Computed values

Compound; Space group; Functional; Result
cubic Ta₆NiPt intermetallic; Pm-3; HISS; "polycrystalline transverse sound velocity 2.654 km/s; Debye temperature (elastic) 345.2 K"
rhombohedral indium gallium aluminum arsenide (In₂Ga₂Al₃As₇); R3m; DFT-HSE06; calculated bandgap 1.10 eV